Computed values

| crystal | space group | system | method | result |
|---|---|---|---|---|
| hexagonal KCuTe | P6₃/mmc, No. 194 | (11-20) face, 11.0 Å thin film | r²SCAN | ionization energy 3.99 eV |
| trigonal IrCo₃Ni₂ | P3m1, No. 156 | (11-20) face, 7.7 Å thin film | LDA | work function 4.93 eV |
| tetragonal Co₅Se₈ | I-4m2, No. 119 | neutral cobalt vacancy (VCo) (6-fold site), in the selenium-rich limit, using a cell of 26 atoms | r2SCAN+rVV10 | defect formation energy 1.12 eV |
| orthorhombic BeHg₃Te₄ | Amm2, No. 38 | - | PBEsol | energy of formation -0.14 eV/atom |